First-principles data

Formula	Space group	Theory	Remark	Static dielectric constant
AlPSe4	P-42c	r2SCAN and r2SCAN+rVV10	-	6.9
LaYS2F2	P4mm	r²SCAN	-	18.0
CaRhF6	R-3	PBEsol+U	-	5.6
CrZrF6	I4/mmm	r2SCAN+U and HSE06	has imaginary modes	5.8
Gd3CuSiS7	P63	r2SCAN and HSE06	-	15.1
SrLa2IrO6	P21/c	PBEsol+U	-	23.1
xenotime-type scandium orthophosphate	-	r²SCAN	-	11.0
SmOCl	P4/nmm	r²SCAN	-	14.1
double perovskite cesium sodium iron chloride	-	r2SCAN+U+rVV10 and HSE06	-	6.8
KMnP	P4/nmm	r2SCAN and HSE06	-	9.6
barium zinc fluoride	Cmc21	r²SCAN	-	12.1
PtS2	R-3m	r2SCAN and r2SCAN+rVV10	-	10.2